| formula | space group | case | theory | remark | result | lab value |
|---|---|---|---|---|---|---|
| Al6P2As3Sb | Cm | - | r²SCAN | - | lattice parameter along the a axis 6.952 Å; unit-cell parameter b 12.04 Å; c 6.607 Å; density 3.425 g/cc; avg. NN distance rNN 2.429 Å; lattice angle β of the conventional cell 90.00 degrees | - |
| GaInTe2 | #166 | neutral Te vacancy defect, vs. pure elements, 28 atoms/cell | SevenNet-0 (machine-learned potential) | - | E_f 0.84 eV | - |
| As2In4PSb | #156 | - | r²SCAN | - | computed energy separation between the highest filled and lowest empty states 0.000 eV | - |
| Co | - | (001)-oriented film, thickness ≈ 9 Å, Ru substituted for the outermost Co | GGA-PBEsol | - | net magnetic moment μ 0.86 Bohr magnetons per atom | - |
| CeHfN2 | #123 | - | GGA-PBE | doubtful: it includes the strain energy of another functional's geometry | formation energy -1.43 eV/atom | - |
| diamond cubic Si | Fd-3m | (111) surface, 6.3 Å film, hydrogen-capped | HSE | - | computed band gap Eg 2.11 eV | bulk Si (diamond, Fd-3m): band gap 1.14 eV |
| CoLaSi | - | (100)-oriented film, thickness t ≈ 8 Å (ordered-cell indices), As substitution at the outermost Si sites | GGA-PBEsol | - | avg. NN distance rNN 2.447 Å; thickness between the outermost atoms 6.287 Å; nearest-neighbor distance between a substituted site and the rest of the film 2.329 Å | - |
| Ga2InSb3 | #8 | - | r²SCAN | - | lattice parameter along the a axis 7.683 Å; unit-cell parameter b 13.30 Å; c 4.442 Å; density 5.556 g/cc; avg. NN distance rNN 2.682 Å; lattice angle β of the conventional cell 125.3 degrees | - |
| Al4As5Ga2P | #156 | - | GGA-PBE | - | formation energy -0.46 eV/atom | - |
| Li2O3Si | #36 | neutral Li antisite on the Si site, 36-atom simulation cell | r²SCAN | - | computed largest energy gap near the Fermi level 4.908 eV; computed energy separation between the highest filled and lowest empty states 0.653 eV | - |
| C49 Si2Ti | #63 | (001) facet, 5.3 Å slab | GGA-PBEsol | - | electron work function 4.53 eV | Si2Ti (Fddd): work function 4 eV |
| α-Ga2O3 | - | (0001) facet, 6.7 Å slab | rSCAN | - | electron affinity χ 3.86 eV | Ga2O3 (C2/m): electron affinity 4 eV (approximate) |
| CoRh | #187 | (11-20) facet, 3.9 Å slab | vdW-DF-cx | - | electron work function 4.22 eV | - |
| AsIn2N | #156 | - | GGA-PBEsol | - | electronic density of states near the Fermi level (within about 0.4 eV) 0.183 states/eV per atom | - |
| MoSe2 | - | Nb at the Mo position in a sheet, dopant: Nb, 14.3% | HSE | doubtful: the cells may be in different spin or electronic states, so their differences needn't come from the stated change | computed largest energy gap near the Fermi level 1.579 eV | - |
| Ti2AlN | P63/mmc | Ge substituting for Al, 1 in 8 | r²SCAN | - | substitution energy -0.11 eV | - |
| Li2O3V | #9 | (010) facet, 4.2 Å slab | GGA-PBE | - | surface energy γ 0.85 J/m2 | - |
| Ge2SiSn | #1 | neutral Si antisite on the Ge site (site 4 of 4), vs. pure elements, 32 atoms/cell | revTPSS | doubtful: it includes the strain energy of another functional's geometry | E_f 0.16 eV | - |
| CdPbS2 | #166 | Sb at the Pb position, substituted fraction x = 1/7 | GGA-PBE | - | computed largest energy gap near the Fermi level 0.740 eV; computed energy separation between the highest filled and lowest empty states 0.000 eV | - |
| GaIn4Sb5 | #160 | Te at the Sb position (site 3 of 5), dopant: Te, 20% | r²SCAN | doubtful | electronic density of states near the Fermi level (within about 0.4 eV) 0.269 states/eV per atom | - |
| Sb4Te3Se3 | Cm | (010) surface, 4.1 Å film | DFT-LDA | - | avg. NN distance rNN 2.631 Å; separation of the film's two opposite outermost atomic planes 3.779 Å; smallest interatomic separation 2.525 Å | - |
| Cs2ClI | P4/mmm | - | r²SCAN | - | volume 52.2 Å^3/atom | - |
| RuRhCoAl3 | Amm2 | (010) surface, 10.3 Å film | DFT-LDA | - | electronic density of states near the Fermi level (within about 0.2 eV) 0.542 states/eV per atom | - |
| CoCu5Pt | #8 | (010) facet, 5.2 Å slab | GGA-PBEsol | - | surface energy γ 2.03 J/m2 | - |